Computed values

1. HgZrS2 in P2/m: r²SCAN+rVV10 energy of formation -1.30 eV/atom
2. neodymium aluminum hydride (NdAlH6) in R-3m: r²SCAN mean Bader charge (Nd) 1.95 e, mean Bader charge (Al) 2.36 e, mean Bader charge (H) -0.72 e
3. C20H14Br2O2 in P-1: r²SCAN+rVV10 nearest neighbours (C–H) 1.08 Å, nearest neighbours (C–C) 1.34 Å, nearest neighbours (C–O) 1.36 Å, nearest neighbours (C–Br) 1.90 Å
4. intermetallic Zr3Pt in Pm-3n: r²SCAN wavelength (dip in reflectance) 430 nm, reflectance (dip in reflectance) 58 %
5. europium gadolinium uranium oxide (Eu2GdUO6) in Fm-3m: HSE sizes of the largest moments within atomic spheres (Eu) 6.94 μB, sizes of the largest moments within atomic spheres (Gd) 6.83 μB, sizes of the largest moments within atomic spheres (U) 0.86 μB
6. Ir3Ga in Imm2: r²SCAN mean Bader basin volume (Ir) 15.6 Å³, mean Bader basin volume (Ga) 9.9 Å³
7. KPaV2O8 in P-3m1: r²SCAN elastic constant (C11) 85.4 GPa, elastic constant (C12) 38.3 GPa, elastic constant (C13) 8.7 GPa, elastic constant (C33) 32.6 GPa, elastic constant (C44) 11.2 GPa, elastic constant (C14) 5.0 GPa
8. Rb2Cu2PuSe4 in C2/m: r²SCAN+rVV10 energy above hull 0.0 meV/atom, cohesive energy 3.91 eV/atom, density 6.14 g/cm³, formation energy with spin-orbit coupling -1.196 eV/atom
9. rubidium selenate in Pnma: HSE theoretical band gap 5.97 eV
10. intermetallic PuMn2 in R-3m: r²SCAN resistivity times mean free path along worst axis 22.0 ×10⁻¹⁶ Ω m², spin polarisation of current -13 %
11. C6H7O2P in Pna21: HSE theoretical least direct gap 5.05 eV, theoretical band gap with spin-orbit coupling 5.03 eV
12. BiGa2O2(AsO4) in C2/c: r²SCAN energy of formation -1.65 eV/atom
13. sodium thallium telluride (NaTlTe2) in P-6m2: r²SCAN+rVV10 states at the Fermi level per eV per atom of its element (Tl 6s) 0.007, states at the Fermi level per eV per atom of its element (Tl 6p) 0.002, states at the Fermi level per eV per atom of its element (Te 5s) 0.001, states at the Fermi level per eV per atom of its element (Te 5p) 0.021
14. Sn3O4 in P42/mbc: r²SCAN shifted to the HSE06 gap refractive index at 589 nm (across c) 2.39, refractive index at 589 nm (along c) 2.42
15. TlHgIBr2 in P21/m: r²SCAN+rVV10 electron density of states mass 1.7 m_e, effective density of conduction states at 300 K 5.4e+19 per cm³, distance to the next conduction band 0.09 eV, hole mass 1.4 m_e, hole density of states mass 2.8 m_e, effective density of valence states at 300 K 1.2e+20 per cm³
16. bismuth magnesium gallium sulfide (BiMgGaS4) in Imma: r²SCAN shear modulus 31.5 GPa, Young's modulus 82.5 GPa, Poisson ratio 0.31, density 4.58 g/cm³, hydrostatic bulk modulus 72.7 GPa, universal anisotropy index 0.12